{"compound": "Hf2Ta3Mo3C8", "space_group": "P1", "method": "optB88-vdW", "density of states within about 0.4 eV of the Fermi energy [states/eV per atom]": 0.309}
{"compound": "Mg3Y2Cu2", "space_group": "Cmmm", "method": "DFT (LDA)", "density of states within about 0.4 eV of the Fermi energy [states/eV per atom]": 0.659}
{"compound": "Zr6SiSb2", "space_group": "P31m", "method": "HISS", "density of states within about 0.4 eV of the Fermi energy [states/eV per atom]": 0.348}
{"compound": "ZrNiGa", "space_group": "P-62m", "system": "Y substituting for Zr, 1 in 9", "method": "hybrid DFT (HSE06)", "density of states within about 0.4 eV of the Fermi energy [states/eV per atom]": 0.271}